Calculations on the unimolecular gas-phase decomposition of the rearranged CuHF monocation to CuH⁺ + F with ωB97M-V//ωB97X-D3(BJ) (remark: not checked against measurements) yield a dissociation energy at 0 K of 5.62 eV.